Calculated properties

Within DFT-PBEsol, the (11-20) facet of Na5Cl4Br (R-3m) (4.0 Å slab) is found to have an electron affinity of 2.0 eV.

Within DFT-r2SCAN, Al3TiO6 (R3) (remark: doubtful: it includes the strain energy of another functional's geometry) is found to have a formation energy of -3.2 eV per atom.

Within DFT (LDA), a sheet of Ga3SeS2 is found to have an ionization potential of 5.9 eV.

Within DFT-PBE, a (001) film of ZrNi (about 8 Å thick, with Si for the outermost Ni) is found to have a mean distance to the nearest neighbour of 2.589 Å, a height between the outermost atoms of 6.259 Å and a distance from a replaced site to the nearest atom of the rest of the film of 2.531 Å.

Bi substituting for Sn in Zr4CdSnC2 (P-6m2) (1 in 4) was studied in PET-OMat-S (machine-learned potential), where its substitution energy equals 0.6 eV.

A neutral Mo vacancy in WMoSi4 (Cmmm) (36-atom cell) was studied in DFT-PBE, where its mean outward shift of the defect site's first shell of neighbours equals -0.042 Å and its largest shift of a host atom equals 0.076 Å.

As measured, bulk C (diamond) has a smallest direct gap of 7.3 eV (E0' transition). Within DFT-r2SCAN, the (10-11) facet of C (R-3) (13.4 Å thick hydrogen-passivated film) is found to have a calculated smallest direct gap of 4.566 eV.

Within DFT (LDA), InGa4AlAs6 (P3m1) is found to have a calculated gap between filled and empty levels of 0.033 eV.

Within DFT-PBEsol, the (11-20) facet of R8 Ge (R-3) (12.3 Å thick hydrogen-passivated film) is found to have a calculated band gap of 0.3 eV.

tetragonal SnO was studied in DFT (LDA), where its density of states within about 0.2 eV of the Fermi level equals 0.054 states/eV per atom.

Ga-site In (InGa) in Al3GaPAs3 (R3m) (sublattice concentration 1/4) was studied in DFT-PBE, where its lattice constant a equals 4.037 Å, its lattice constant c equals 39.47 Å, its mean distance from the doped site to its 4 nearest neighbours equals 2.578 Å and its change in volume per atom equals 1.414 %.

Within HSE06@PBE, rock-salt MgS (Fm-3m) is found to have a calculated widest gap near the Fermi level of 3.886 eV and a calculated gap between filled and empty levels of 3.886 eV.